Simulation summary

[scalar-relativistic r2SCAN] isolated B⁰–Cs⁰ atom pair, lowest electronic state found, classical scattering by the repulsive part of the potential, by centre-of-mass energy (remark: not checked against measurements; the basis may hold a barely bound electron too tightly): momentum-transport cross section for collisions at 1000 eV = 0.740 Å², momentum-transport cross section for collisions at 3000 eV = 0.308 Å²
[CCSD(T)//ωB97X-D3(BJ)] gas-phase dissociation 4-ClC6H4NH2 → C6H4Cl (SMILES Clc1cc[c]cc1) + NH2, parent molecule: 4-chloroaniline (remark: not checked against measurements): dissociation energy at 0 K = 4.42 eV